PBEsol gives a sheet of In2TeS (remark: doubtful: the cell and its end members may not have kept one structure) a mixing energy relative to isostructural InTe and InS sheets of 11.63 meV/atom.